DFT results

When a boron–chromium defect pair (B(Si)–Cr(i)) in diamond cubic Si (#227) (charge +1, Cs but nearly C3v symmetry) is calculated with PBEsol at r2SCAN's lattice, the B–Si separation averaged over 3 neighbours of the defect's boron atom (64-site supercell, single-k-point sampling) is 2.114 Å.